Compound  Space group  Case  Functional  Result  lab value
tetragonal Ga3In2P5  I-4m2  -  r2SCAN  softest optical mode frequency at q = 0 (negative if unstable) 60.36 cm-1; average κ_L at 300 K 46.28 W/(m·K); κ_L (⊥ c, 300 K) 53.11 W/(m·K); Tr(κ_L)/3 at 300 K with zero isotopic mass variance 47.94 W/(m·K)  -
MgCd2ZnSe4  Amm2  -  PET-OMat-S (machine-learned potential)  softest optical mode frequency at q = 0 (negative if unstable) 38.23 cm-1; average κ_L at 300 K 5.445 W/(m·K); Tr(κ_L)/3 at 300 K with zero isotopic mass variance 5.585 W/(m·K)  -
tetragonal AgRuSc2C  P4/mmm  -  vdW-DF2  softest optical mode frequency at q = 0 (negative if unstable) 83.25 cm-1  -
orthorhombic RuNb3  Immm  -  r2SCAN  softest optical mode frequency at q = 0 (negative if unstable) 150.6 cm-1  -
tetragonal GeMoCSn  P-4m2  -  r2SCAN  softest optical mode frequency at q = 0 (negative if unstable) 23.91 cm-1  -
fluorite-type In2Au  -  uniaxial [111] strain of +1.6%  HSE06  softest optical mode frequency at q = 0 (negative if unstable) 111.6 cm-1  -
trigonal GaTl2La3  P-3m1  -  HSE06  softest optical mode frequency at q = 0 (negative if unstable) 50.35 cm-1  -
L12 Rh3Nb  -  +3% biaxial strain parallel to (110)  HSE06  softest optical mode frequency at q = 0 (negative if unstable) 99.72 cm-1  -
Ti3Ru2Ga  P4/mmm  on the lattice of Ti3Fe2Ga  r2SCAN  softest optical mode frequency at q = 0 (negative if unstable) 125.0 cm-1  -
BaHfS3  R-3c  -  PBEsol  softest optical mode frequency at q = 0 (negative if unstable) -28.54 cm-1  -
orthorhombic MgHgSe2  Pmc21  (001) in-plane biaxial strain of +3.6%, no out-of-plane cell relaxation  PET-OMAD-S+D3(BJ) (machine-learned potential)  softest optical mode frequency at q = 0 (negative if unstable) 18.42 cm-1  -
trigonal Al5InAsSb5  P3m1  -1.5% biaxial strain parallel to (11-20)  HSE06  softest optical mode frequency at q = 0 (negative if unstable) 32.15 cm-1  -
B2 AlRh  Pm-3m  -1% biaxial strain parallel to (111)  LDA  softest optical mode frequency at q = 0 (negative if unstable) 285.4 cm-1  -
AuCd-type IrMo  -  uniaxial [001] strain of -3%  HSE06  softest optical mode frequency at q = 0 (negative if unstable) -79.12 cm-1  -
InGa5Sb5As  P3m1  -  PET-OMat-S+D3(BJ) (machine-learned potential)  softest optical mode frequency at q = 0 (negative if unstable) 25.09 cm-1  -
orthorhombic LiAg5  Pmmm  -  r2SCAN  softest optical mode frequency at q = 0 (negative if unstable) 37.56 cm-1  -
orthorhombic PtIrMoW  Pmmm  -  SevenNet-l3i5 (machine-learned potential)  softest optical mode frequency at q = 0 (negative if unstable) 70.31 cm-1  -
rhombohedral InGeTe2  R-3m  -1.5% biaxial strain parallel to (0001)  rev-vdW-DF2  softest optical mode frequency at q = 0 (negative if unstable) 58.05 cm-1  -
LaPO4  I41/a  on the lattice of LaAsO4  r2SCAN+D3(BJ)-ATM  softest optical mode frequency at q = 0 (negative if unstable) 91.30 cm-1; average electronic part of the relative permittivity 3.491; long-wavelength refractive index n_∞ averaged over polarisation directions 1.868; optical birefringence (extraordinary minus ordinary) 0.002  unstrained LaPO4 (monazite, P21/c): refractive index = 1.787 (at 589 nm, middle principal value)
monoclinic NiZrHfS4  Cm  +2% biaxial strain parallel to (001)  r2SCAN  softest optical mode frequency at q = 0 (negative if unstable) 94.05 cm-1  -
monoclinic ZrS3  P21/m  uniaxial [100] strain of -1%  LDA  softest optical mode frequency at q = 0 (negative if unstable) 72.34 cm-1  -
orthorhombic AlSnF5  Immm  -  HSE06  softest optical mode frequency at q = 0 (negative if unstable) 18.43 cm-1  -
KBO2  I-42d  -  PBEsol  softest optical mode frequency at q = 0 (negative if unstable) 65.23 cm-1  -
RbK2P  Fm-3m  -  LDA  softest optical mode frequency at q = 0 (negative if unstable) 77.46 cm-1  -